crystal & system & functional & remark & result \\
\hline
amorphous In-Ga-Zn-O (In:Ga:Zn = 2:1:1) & O atom (bonded to 3 In and 1 Ga at 2.01 to 2.27 Å), quenched sample no. 4, free of defects & r2SCAN with semicore states & such values missed their lab check; a learned potential made the glass; the sign means little, as η is near 1 & quadrupole coupling C_Q of ¹⁷O -1.95 MHz \\
low-density a-InGaZnO$_4$ model with ρ = 5.24 g·cm⁻³ & H atom (of a hydroxyl; nearest O at 0.975 and 2.34 Å; its O has Ga at 1.89 Å (which has 4 O), In at 2.31 Å (4 O)) at interstitial H (charge -1; as a hydroxyl; nearest metals Ga at 2.5 Å, In at 2.8 Å, Zn at 3.1 Å, Ga at 3.2 Å and Zn at 5.4 Å) & LAK on r2SCAN geometries & such values missed their lab check, which had only other elements; a learned potential made the glass; it may ionize in a larger cell; metals trap two of the electrons, and in HSE06 such forms are almost never as stable as charge +1; includes a lasting rearrangement of the glass & quadrupole coupling C_Q of ²H 0.272 MHz; field-gradient asymmetry η 0.04 \\
CoH(PF$_3$)$_4$* dissociation to CoH(PF$_3$)$_3$* + PF$_3$* on CoSi$_2$(111)-Si & - & RPBE//rev-vdW-DF2 & the reactant is unbound in this method, so this means little & activation barrier from the adsorbed reactant 1.81 eV \\
Al(CH3CH(CH2)CH3)(acac) adsorbed on Al/Rh-terminated RhAl(110) & acac: acetylacetonate & rev-vdW-DF2 & - & net Bader charge on the adsorbate -0.52 e; work function change on adsorption (one adsorbate per 1.77 nm²) -0.48 eV; highest harmonic wavenumber of the adsorbate 3035 cm-1 \\